Computed values

| compound | symmetry | functional | remark | ΔEf [eV per atom] |
|---|---|---|---|---|
| MnCu3In4 | I4/mmm | DFT-r2SCAN | doubtful | 0.08 |
| La5ZnPb3 | P63/mcm | DFT-r2SCAN | - | -0.69 |